Ge3C (No. 12) | PET-OMat-S (machine-learned potential) | volume: 17 Å³/atom
PbSnH4 (No. 129) | rVV10 | volume: 14 Å³/atom
Na5Cl4Br (R-3m), +2.4% biaxial strain in the (0001) plane | PET-MAD-S 1.6+D3(BJ) (machine-learned potential) | volume: 23 Å³/atom
wurtzite SnC (No. 186), -0.75% biaxial strain in the (0001) plane | optB88-vdW | volume: 17 Å³/atom